DFT results

We ran DFT-HSE06 on the neutral point defect C_i in monoclinic Ir1 La4 Pd1 Te2 [P2/m] (supercell size: 32 atoms) and found that its density of states within about 0.4 eV of the Fermi level is 0.457 states/eV per atom.

We ran DFT-PBEsol on orthorhombic Al1 Mg2 Pt3 [Cmmm] and found that its density of states within about 0.4 eV of the Fermi level is 0.233 states/eV per atom.

When C15 TiCr2 is calculated with r2SCAN+rVV10, the density of states within about 0.4 eV of the Fermi level is 0.598 states/eV per atom.

When Ti4TaC4 [I4/m] is calculated with r2SCAN+SOC, the density of states within about 0.4 eV of the Fermi level is 0.353 states/eV per atom.

We ran DFT-r2SCAN on the point defect Pb_Ga in cubic Ga2 O1 Ti3 [P4132] (1 out of 8) and found that its density of states within about 0.4 eV of the Fermi level is 0.389 states/eV per atom.

We ran HSE06+D3(BJ) on the neutral point defect F_i in trigonal C1 F2 Ti2 [P-3m1] (supercell size: 35 atoms) and found that its density of states within about 0.4 eV of the Fermi level is 0.226 states/eV per atom.

We ran DFT-PBEsol on the point defect Bi_Sb (next to 1 Al and 3 In) in rhombohedral Al1 In3 P1 Sb3 [R3m] (16.7% Bi substitution) and found that its density of states within about 0.4 eV of the Fermi level is 0.064 states/eV per atom.

When tetragonal As5 Ca8 S1 [I-4] is calculated with SOGGA, the density of states within about 0.4 eV of the Fermi level is 0.479 states/eV per atom.

When the neutral point defect V_Ba in monoclinic Ba2 O13 Zr6 [C2/m] (supercell size: 42 atoms) is calculated with DFT-r2SCAN, the density of states within about 0.4 eV of the Fermi level is 0.105 states/eV per atom.

We ran DFT-HSE06 on the point defect Sn_Sb in trigonal Au1 In1 Ni2 Sb1 [P3m1] (1 out of 6) and found that its density of states within about 0.4 eV of the Fermi level is 0.336 states/eV per atom.

When the neutral point defect V_Hf (site 1 of 2) in rhombohedral C5 Hf2 Nb2 Ti1 [R3m] (supercell size: 40 atoms) is calculated with r2SCAN+SOC, the density of states within about 0.4 eV of the Fermi level is 0.234 states/eV per atom.

When the point defect Pd_Sn in NiAs-type SnCu (6.25% Pd substitution) is calculated with DFT-PBEsol, the density of states within about 0.4 eV of the Fermi level is 0.349 states/eV per atom.

We ran DFT-r2SCAN on the point defect Hf_Zr (8-fold site) in hexagonal Ga3 Zr5 [P63/mcm] (1 out of 20) and found that its density of states within about 0.4 eV of the Fermi level is 0.849 states/eV per atom.

When the neutral point defect S_P in monoclinic P1 S1 Sb2 Sc4 [P2/m] (supercell size: 32 atoms) is calculated with DFT-r2SCAN, the density of states within about 0.4 eV of the Fermi level is 0.370 states/eV per atom.

When cubic antiperovskite Ba3SnN is calculated with r2SCAN+SOC, the density of states within about 0.4 eV of the Fermi level is 1.120 states/eV per atom.

We ran DFT-r2SCAN on hexagonal B3 Ru7 [P63mc] and found that its density of states within about 0.4 eV of the Fermi level is 0.817 states/eV per atom.